First-principles data

Crystal & Space group & Case & Theory & Surface energy [J/m²] \\
\hline
Al5Ga5Sb8As2(10-1) surface & No. 3 & - & r²SCAN & 0.84 \\
ScW2C3 & P63/mmc & (10-13) surface & r²SCAN & 2.91 \\
GaSc2N3(110) surface & No. 36 & - & r²SCAN & 1.59 \\
LaSiP2F & Pca21 & (010) surface & r²SCAN & 0.84 \\